formula, space group, case, functional, result
orthorhombic K2CdGeSe4, Pca21, -, r²SCAN+rVV10, net spin moment 0.0 μB/atom
monoclinic MgTi2Ta2N6, C2/m, -, r2SCAN meta-GGA, computed bandgap energy 0.0 eV
orthorhombic Te2SeO7, Pmn21, -, r²SCAN+D4, net spin moment 0.0 μB/atom
orthorhombic LiInTe2, Pmc21, -, r²SCAN+rVV10, atomic volume 33 Å³/atom
rhombohedral GeAs3, R-3m, "temperature: 300, bands: hse06", "Boltzmann transport at a constant relaxation time (r²SCAN's bands fitted to HSE06's, with spin-orbit coupling)", intrinsic (undoped) thermoelectric power at room temperature -15 uV/K
orthorhombic TlGdTi2O6, Pmn21, -, r2SCAN meta-GGA, E_form -3.0 eV per atom
rhombohedral MnGa4As4Se, R3m, -, HSE06 hybrid DFT, largest local moment 4.37 Bohr magnetons; spontaneous magnetization 0.00 T; FM stabilisation energy against the most favourable competing order -53 meV per magnetic atom
monoclinic ordered Ge0.125Si0.875C, C2, -, "PBEsol, with the gap widened to HSE06's", high-frequency dielectric constant with the band gap corrected to the HSE06 value 6.5; static relative permittivity εr with the bandgap opened to match HSE06 9.8